Relaxed structures from a DFT study of SiH3SiH2 adsorbed on Si-terminated tetragonal MoSi2(112) precovered with 7.3 O per nm²

They can include metastable forms and reference structures, such as a clean host or a free molecule. Learned potentials proposed many of the starting structures, and made any amorphous part.

A slab (H5Mo24O9Si62), relaxed in rev-vdW-DF2 with the first 48 atoms held:
100
Lattice="12.8556 0 0 -3.222 9.6417 0 0 0 27.5" pbc="T T F"
Si 3.178 3.18 6
Si 9.606 3.18 6
Si -0.039 6.394 6
Si 6.389 6.394 6
Si 3.172 9.608 6
Si 9.6 9.608 6
Si 5.609 2.397 6.673
Si 12.036 2.397 6.673
Si 2.392 5.611 6.673
Si 8.82 5.611 6.673
Si -0.825 8.825 6.673
Si 5.603 8.825 6.673
Mo 1.581 1.583 7.321
Mo 8.009 1.583 7.321
Mo 4.793 4.797 7.321
Mo 11.22 4.797 7.321
Mo 1.576 8.011 7.321
Mo 8.004 8.011 7.321
Si 3.982 0.769 7.968
Si 10.41 0.769 7.968
Si 0.765 3.983 7.968
Si 7.193 3.983 7.968
Si 3.977 7.197 7.968
Si 10.404 7.197 7.968
Si 3.196 3.199 8.641
Si 9.624 3.199 8.641
Si -0.02 6.413 8.641
Si 6.407 6.413 8.641
Si 3.191 9.627 8.641
Si 9.619 9.627 8.641
Mo 5.597 2.385 9.289
Mo 12.024 2.385 9.289
Mo 2.38 5.599 9.289
Mo 8.808 5.599 9.289
Mo -0.836 8.813 9.289
Mo 5.591 8.813 9.289
Si 1.57 1.571 9.937
Si 7.997 1.571 9.937
Si 4.781 4.785 9.937
Si 11.209 4.785 9.937
Si 1.564 7.999 9.937
Si 7.992 7.999 9.937
Si 4 0.787 10.609
Si 10.428 0.787 10.609
Si 0.784 4.001 10.609
Si 7.212 4.001 10.609
Si 3.995 7.215 10.609
Si 10.423 7.215 10.609
Mo 9.617 3.19 11.222
Mo 3.187 9.614 11.185
Mo 9.588 9.624 11.208
Mo 3.189 3.196 11.273
Mo 0.006 6.4 11.262
Mo 6.403 6.425 11.313
Si 5.651 2.333 11.901
Si 2.404 5.59 11.889
Si 5.559 8.847 11.899
Si 11.987 2.354 11.951
Si 8.829 5.592 12.045
Si -0.852 8.872 11.969
Si 8.068 1.649 12.542
Si 1.637 1.588 12.556
Si -1.619 4.854 12.555
Si 1.668 8.084 12.56
Si 8.041 8.095 12.623
Si 4.785 4.814 12.728
Mo 4.041 0.798 13.128
Mo 7.165 3.972 13.148
Mo -2.396 7.287 13.113
Mo 10.372 0.832 13.248
Mo 0.773 3.948 13.185
Mo 3.994 7.188 13.172
Si 0.137 6.222 13.743
Si 3.152 3.092 13.877
Si 6.524 6.404 13.943
Si 5.691 2.452 14.432
Si 5.452 8.875 14.364
Si -0.76 2.455 14.5
Si 2.681 5.396 14.527
Si 9.089 3.801 14.649
O -0.636 7.334 14.725
O 10.371 2.678 14.803
O 12.068 0.769 14.868
Si 8.881 6.593 14.925
O 3.785 8.745 14.874
Si 5.542 0.011 15.042
Si -0.183 9.014 14.996
Si 9.812 8.976 14.995
O 9.343 5.112 15.645
O 6.104 1.445 15.725
O -1.619 9.464 15.729
O 8.961 7.906 15.996
O 1.183 8.873 16.006
Si 2.548 5.56 16.881
H 3.019 2.432 17.008
H 5.061 3.728 17.228
H 1.113 5.626 17.301
H 3.26 6.792 17.341
Si 3.632 3.633 17.659
H 3.573 3.47 19.142
